Computed values

DFT-r2SCAN predicts that H in an interstitial position in zinc-blende ZnS [No. 216] (charge -1, C2v symmetry, atom: the defect's H, with 2 Zn as neighbours) has an Einstein wavenumber ν̃_E in the stiffest direction with the remaining atoms held fixed of 1276 cm^-1, an Einstein wavenumber along the intermediate principal axis (all other atoms fixed) of 1073 cm^-1 and a lowest vibrational wavenumber from the single-atom partial Hessian (all other atoms frozen) of 817 cm^-1. DFT-r2SCAN gives a defect pair of an O vacancy defect and a substitutional C impurity at the O site in o-HfO<sub>2</sub> [No. 29] (charge +2, at a 3-fold site of O, C1 symmetry, atom: the defect's C, with 1 O and 4 Hf as neighbours) an Einstein wavenumber ν̃_E in the stiffest direction with the remaining atoms held fixed of 789 cm^-1, an Einstein wavenumber along the intermediate principal axis (all other atoms fixed) of 595 cm^-1 and a lowest vibrational wavenumber from the single-atom partial Hessian (all other atoms frozen) of 354 cm^-1. RPBE at r2SCAN's lattice gives a defect pair of a substitutional Ga impurity at the Si site and a substitutional Cl impurity at the C site in 4H-SiC (4H polytype, charge 0, Cs symmetry, atom: the defect's Cl, with 3 Si and 1 Ga as neighbours) a largest wavenumber from the one-atom partial Hessian (rest of the 96-site supercell frozen, one k-point) of 296 cm^-1. DFT-r2SCAN gives a substitutional S impurity at the O site in monoclinic ZrO<sub>2</sub> [No. 14] (charge +2, at a 3-fold site of O, C1 symmetry, atom: the defect's S, with 1 O and 3 Zr as neighbours) an Einstein wavenumber ν̃_E in the stiffest direction with the remaining atoms held fixed of 467 cm^-1, an Einstein wavenumber along the intermediate principal axis (all other atoms fixed) of 352 cm^-1 and a lowest vibrational wavenumber from the single-atom partial Hessian (all other atoms frozen) of 282 cm^-1. DFT-r2SCAN predicts that a defect pair of a substitutional Zr impurity at the Y site and a substitutional Si impurity at the Y site in cubic Y<sub>2</sub>O<sub>3</sub> (charge -1, C1 symmetry, atom: the defect's Si, with 2 O as neighbours) has an Einstein wavenumber ν̃_E in the stiffest direction with the remaining atoms held fixed of 489 cm^-1, an Einstein wavenumber along the intermediate principal axis (all other atoms fixed) of 417 cm^-1 and a lowest vibrational wavenumber from the single-atom partial Hessian (all other atoms frozen) of 214 cm^-1. DFT-r2SCAN gives a defect pair of a substitutional N impurity at the O site and a substitutional Ga impurity at the Mg site in MgO [No. 225] (charge 0, C4v symmetry, atom: the defect's N, with 1 Ga and 5 Mg as neighbours) an Einstein wavenumber ν̃_E in the stiffest direction with the remaining atoms held fixed of 660 cm^-1, an Einstein wavenumber along the intermediate principal axis (all other atoms fixed) of 583 cm^-1 and a lowest vibrational wavenumber from the single-atom partial Hessian (all other atoms frozen) of 582 cm^-1. DFT-PBEsol gives a defect pair of substitutional S and substitutional Bi in diamond-cubic Ge (at the measured lattice, charge +1, C3v symmetry, atom: the defect's S, with 3 Ge as neighbours) a largest wavenumber from the one-atom partial Hessian (rest of the 64-site supercell frozen, one k-point) of 252 cm^-1. DFT-r2SCAN predicts that P on In's site next to S on P's site in zinc-blende InP [F-43m] (charge +1, C3v symmetry, atom: the defect's S, with 3 In as neighbours) (remark: further local modes may be missing) has an Einstein wavenumber ν̃_E in the stiffest direction with the remaining atoms held fixed of 284 cm^-1, an Einstein wavenumber along the intermediate principal axis (all other atoms fixed) of 284 cm^-1 and a lowest vibrational wavenumber from the single-atom partial Hessian (all other atoms frozen) of 157 cm^-1.